Simulation summary

- Sc6NiZn5 (Cmmm): PBEsol lowest optical phonon at the zone centre (negative if imaginary) 59.97 cm⁻¹
- Cu₂Au₄Ba₃ (C2/m): MACE-MPA-0 (machine-learned potential) lowest optical phonon at the zone centre (negative if imaginary) 39.21 cm⁻¹
- TiNbMo2N4 (P-6m2): PBEsol lowest optical phonon at the zone centre (negative if imaginary) 137.9 cm⁻¹
- ZnNi₅Sc₄ (P4/mmm): PET-OMat-S (machine-learned potential) lowest optical phonon at the zone centre (negative if imaginary) 61.95 cm⁻¹